monoclinic HfO2 (P21/c), N on O's site next to interstitial F, charge -1, spin 1/2, on the O site with 3 Hf at a mean 2.08 Å, about C1 symmetry, nucleus: Hf with 6 O at 2.07 to 2.31 Å, 1 N at 2.10 Å and 1 F at 2.25 Å, 2.1 Å from the atom with the most spin
functional: DD-PBE0 on HSE06 geometries
remark: this charge is never the stable one; the isotropic part lacks core polarization
¹⁷⁷Hf Fermi contact hyperfine interaction: 4.22 MHz
dipolar ¹⁷⁷Hf hyperfine coupling constant T (A∥ = a$_{iso}$ + 2T): 2.34 MHz